DFT results

Crystal, Case, Functional, Remark, Result
amorphous HfO2 surface bearing 6.7 OH groups per nm², "reaction [C4H9O3P]H* + HfI4 → [C4H9O3P]HfI3* + HI at a full inhibitor layer of butylphosphonic acid (bound by BuPO3H2 + OH* → PC4H10O3* + H2O; 3.3 per nm²), less one molecule per cell,, 1.19 nm² cell", r²SCAN+rVV10, not checked against measurements; one patch of a glass that a learned potential made, transition-state energy (relative to the separated reactants) -0.62 eV; activation barrier (from the adsorbed state) 0.90 eV; reaction energy (from the separated reactants to the adsorbed products) -1.94 eV; reaction energy (from the separated reactants to the separated products) -1.24 eV
one added water molecule (whole or as two hydroxyls) in amorphous In-Zn oxide (In:Zn = 1:1), "at a site beside a void where it rests at charge 0 as two hydroxyls, with O bonded to Zn at 1.95 Å, Zn at 2.12 Å, In at 2.15 Å, and O bonded to Zn at 2.01 Å, Zn at 2.14 Å, Zn at 2.23 Å", DD-PBE0, "a learned potential made the glass; not checked against measurements, and a related check on crystals missed; one site in one model; includes a lasting rearrangement of the glass", energy as two hydroxyls less that as the whole molecule -0.19 eV